crystal; system; functional; remark; shortest bond length O-O [Å]; longest bond length O-O [Å]; height above the adsorbate-free surface's top heavy atom [Å]
Cl-terminated α-cristobalite SiO2(101) (4.9 Cl/nm²); "O atom (in O3; bonded to 2 O) of reacted O3 (turned into ClO3 (with Cl from the slab, on Si)), at a coverage of 0.61/nm²"; r2SCAN+rVV10; other products may be lower; 1.29; 1.53; 0.1